First-principles data

According to HSE06, Ir in an interstitial position in α-quartz SiO2 (Q = +1, S = 1, ~C2) has a total iridium spin population of 1.69 electrons, a total oxygen spin population of 0.30 electrons and a total silicon spin population of 0.00 electrons.
According to HSE06, Ir at a substitutional site in Si (defect charge 0, electron spin 1/2, point symmetry close to C_3v) has a total iridium spin population of 0.25 electrons and a total silicon spin population of 0.75 electrons.